First-principles data

Calculations on Na3MnTi2Te6 (C2/m) with r²SCAN+rVV10 yield a formation energy from the elements of -0.90 eV/atom.
With r²SCAN+SOC, we obtain for K2NaGdCl6 (Fm-3m) a spin magnetization μ₀M of 0.28 T.
Calculations on Rb2LiYF6 (No. 225) with r2SCAN yield a Bader volume averaged over Rb sites of 23.6 Å3, a Bader volume averaged over Li sites of 3.2 Å3, a Bader volume averaged over Y sites of 11.9 Å3 and a Bader volume averaged over F sites of 15.5 Å3.
With r2SCAN, we obtain for ZrRhPtIn (No. 216) a Bader volume averaged over Zr sites of 12.8 Å3, a Bader volume averaged over Rh sites of 19.4 Å3, a Bader volume averaged over Pt sites of 22.1 Å3 and a Bader volume averaged over In sites of 15.8 Å3.